Simulation summary

Compound & Symmetry & Case & Functional & Result \\
\hline
Cd2ZnTe2Se & Cmc21 & - & r2SCAN and r2SCAN+rVV10 & static dielectric constant ε$_{0}$ 10 \\
AgCsO & No. 139 & - & r2SCAN and r2SCAN+rVV10 & frequency of the highest polar LO mode 545 1/cm \\
Ag$_{3}$P$_{2}$O$_{7}$ & No. 74 & - & r2SCAN & average on-site force constant of Ag 106 N/m; average on-site force constant of P 914 N/m; average on-site force constant of O 324 N/m \\
CoSO4 & Pnma & at 300 K & r2SCAN+U & κ$_{L}$ along a 3.4 W/m-K; LTC along the b-axis 2.7 W/m-K; κ$_{lat}$ (c axis) 2.6 W/m-K \\